Task: estimate the DFT (r2SCAN) result for Ba2Pt4ZnSn3 (P-4m2).
Answer: Ba 5d partial density of states at the Fermi level per eV per Ba atom 0.58, Pt 5d partial density of states at the Fermi level per eV per Pt atom 0.30, Zn 3d partial density of states at the Fermi level per eV per Zn atom 0.008, Sn 5s partial density of states at the Fermi level per eV per Sn atom 0.049 and Sn 5p partial density of states at the Fermi level per eV per Sn atom 0.68

Q: What does DFT (r2SCAN) give for MnCoSb (Fm-3m, #225) (remark: metallic, and in good metals electrons carry most of the heat)?
A: The bulk modulus divided by modulus of rigidity is 1.46, the longitudinal speed of sound is 4.95 km/s, the sound velocity v_T (shear mode) is 2.96 km/s, the mean acoustic wave velocity is 3.28 km/s, the Debye temperature T_D is 382 K and the κ_min is 0.93 W m-1 K-1.

Task: estimate the DFT (r2SCAN) result for vacancy-ordered double perovskite K2PdCl6.
Answer: calculated minimum direct band gap 1.35 eV

Q: What does DFT (r2SCAN) give for Nb2IrAu (P4/mmm, #123)?
A: The CIE L* is 80, the a* is 0.00, the CIELAB b* (+ yellow, − blue) is 1 and the chroma C* is 1.

Q: What does DFT (r2SCAN) give for MgZr2 (I4/mmm, #139) (remark: metallic, and in good metals electrons carry most of the heat)?
A: The κ_el at 300 K from the Wiedemann–Franz relation is 21 W m-1 K-1, the bulk modulus divided by modulus of rigidity is 2.03, the longitudinal speed of sound is 4.57 km/s, the sound velocity v_T (shear mode) is 2.49 km/s, the mean acoustic wave velocity is 2.78 km/s, the Debye temperature T_D is 290 K and the κ_min is 0.65 W m-1 K-1.

Q: What does DFT (r2SCAN) give for K2Cr3S6 (C2/m, #12)?
A: The μ_0M_s is 0.39 T and the spin polarization of the density of states at the Fermi level is 98 %.

Task: estimate the DFT (r2SCAN) result for NaLi2NpS4 (I-4m2, #119).
Answer: Np spin moment magnitude (with SOC) 2.18 Bohr magnetons

Q: What does r2SCAN+U+rVV10 give for K2MnBr4Cl2 (C2/m)?
A: The electron effective mass m* is 2.10 m_e.